V₈Co₃Pd₉ (Cm, #8); r²SCAN (remark: doubtful); net moment: 0.57 μB per atom
SrScPt₂In (I-4m2, #119), Cd replacing In (CdIn), 1 in 5; r²SCAN; density of states within about 0.4 eV of the Fermi level: 0.605 states/eV per atom
Nb₃V₄Sn₂ (P-3m1, #164), neutral vanadium-site vacancy (v_V) (next to 1 V), 36-atom cell, from the pure elements; r²SCAN (remark: doubtful: the cells may be in different spin or electronic states, so their differences needn't come from the stated change); defect formation energy: -0.51 eV
W2Cr2CN3 (P-6m2), Mo substituting for W, 5.56% Mo; r²SCAN; density of states within about 0.4 eV of the Fermi level: 0.552 states/eV per atom